Calculated properties

- a-SiO₂ (4.1 OH/nm²), reaction O-H* + MoO2Cl2 → O-MoO2Cl* + HCl at a full inhibitor layer of aniline (bound by aniline + OH* → C6H6N* + H2O; 3.4 per nm²), less one molecule per cell,, 1.45 nm² supercell, gas pressure 10 Pa: transition-state theory on r2SCAN+rVV10 (remark: not checked against measurements; one patch of a glass that a learned potential made; the slab has a lower form; with estimated vibrations) log10 of the net rate per site in s⁻¹ at 250 °C, ignoring competing reactions -3.4, log10 of the net rate per site in s⁻¹ at 400 °C, ignoring competing reactions -2.7, log10 of the net rate per site in s⁻¹ at 550 °C, ignoring competing reactions -2.2